Computed values

We ran HSE06 on PdNb3 in Cmmm (remark: doubtful: it includes the strain energy of another functional's geometry) and found that its structural energy difference relative to the Pm-3n form is -4.96 meV atom⁻¹.